ZnBaAsF [P4/nmm, no. 129] was studied in r2SCAN, where its α_V/3 at 1000 K equals 17.0 10⁻⁶/K.

AlTi3C2 MAX phase (temperature: 300 K) was studied in r2SCAN (remark: metallic, and in good metals electrons carry most of the heat; the lattice part leaves out scattering by electrons, so may be too high), where its electronic thermal conductivity κ_e at room temperature estimated using the Wiedemann-Franz law equals 43 W m⁻¹ K⁻¹, its phononic part of the thermal conductivity equals 34 W m⁻¹ K⁻¹, its phonon thermal conductivity of the isotopically pure crystal equals 38 W m⁻¹ K⁻¹, its phonon thermal conductivity for a grain size of 100 nm equals 21 W m⁻¹ K⁻¹, its phonon thermal diffusivity equals 14 mm²/s, its C_V equals 2.43 MJ/(m³ K) and its C_v-weighted anharmonic phonon linewidth as % of frequency equals 0.41. Experimentally, it has a thermal conductivity of 40 W/(m K) (hexagonal MAX phase, ceramic, 298 K).

Electrons in monoclinic Dy2O3 [C2/m] was studied in r2SCAN + spin-orbit coupling, where its S (600 K, doping 1e+18 cm⁻³) equals -606 μV K⁻¹, its S (600 K, doping 1e+19 cm⁻³) equals -408 μV K⁻¹, its S (600 K, doping 1e+20 cm⁻³) equals -221 μV K⁻¹ and its S (600 K, doping 1e+21 cm⁻³) equals -88 μV K⁻¹.

Holes in MgHgS2 [R3m] was studied in HSE06 + spin-orbit coupling, where its S (600 K, doping 1e+18 cm⁻³) equals 668 μV K⁻¹, its S (600 K, doping 1e+19 cm⁻³) equals 470 μV K⁻¹, its S (600 K, doping 1e+20 cm⁻³) equals 274 μV K⁻¹ and its S (600 K, doping 1e+21 cm⁻³) equals 97 μV K⁻¹.

Within HSE06 + spin-orbit coupling, electron carriers in SnPdS [Pca2_1, no. 29] is found to have a maximum PF/τ at room temperature of 9.9 ×10¹⁰ W/(m K² s), a maximum PF/τ at 600 K of 32 ×10¹⁰ W/(m K² s) and a maximum PF/τ at 900 K of 56 ×10¹⁰ W/(m K² s).

CoCe2BaS5 [I4/mcm, no. 140] (temperature: 300 K) was studied in r2SCAN, where its phononic part of the thermal conductivity equals 1.1 W m⁻¹ K⁻¹, its phonon thermal conductivity of the isotopically pure crystal equals 1.1 W m⁻¹ K⁻¹, its phonon thermal conductivity for a grain size of 100 nm equals 0.92 W m⁻¹ K⁻¹, its phonon thermal diffusivity equals 0.67 mm²/s, its C_V equals 1.65 MJ/(m³ K) and its C_v-weighted anharmonic phonon linewidth as % of frequency equals 4.3.

Cu2YO4 [I4_1/a, no. 88] was studied in r2SCAN (remark: without LO-TO splitting), where its highest optical phonon frequency at Γ equals 643 cm^-1.

Within r2SCAN+rVV10, LaKSiS4 [P2_1, no. 4] is found to have a K root mean square displacement (1D RMSD) at 298 K of 0.161 Å, a La root mean square displacement (1D RMSD) at 298 K of 0.114 Å, a Si root mean square displacement (1D RMSD) at 298 K of 0.107 Å and a S root mean square displacement (1D RMSD) at 298 K of 0.125 Å.

Si 2p3/2 core electrons in α-Si3N4 was studied in HSE06, where its E_B referred to the valence-band maximum (VBM) equals 99.52 eV.

Within HSE06 + spin-orbit coupling, electron carriers in In3AsSe3 [Pmn2_1, no. 31] is found to have a S (600 K, doping 1e+18 cm⁻³) of -318 μV K⁻¹, a S (600 K, doping 1e+19 cm⁻³) of -142 μV K⁻¹ and a S (600 K, doping 1e+20 cm⁻³) of -41 μV K⁻¹.

Hole carriers in BaGeTeO6 [P-6c2, no. 188] was studied in HSE06 + spin-orbit coupling, where its S (900 K, doping 1e+18 cm⁻³) equals 830 μV K⁻¹, its S (900 K, doping 1e+19 cm⁻³) equals 632 μV K⁻¹, its S (900 K, doping 1e+20 cm⁻³) equals 434 μV K⁻¹ and its S (900 K, doping 1e+21 cm⁻³) equals 240 μV K⁻¹.

double perovskite MnNiBi2O6 [P2_1/c, no. 14] was studied in r2SCAN+U and HSE06, where its ε_∞ equals 7.32, its vibrational part of the static dielectric constant equals 81.7, its refractive index equals 2.71, its optical birefringence equals 0.087, its electronic zero-frequency reflectivity R(0) equals 0.212 and its high-frequency polarizability α_∞ equals 18.8 Å³ per formula unit.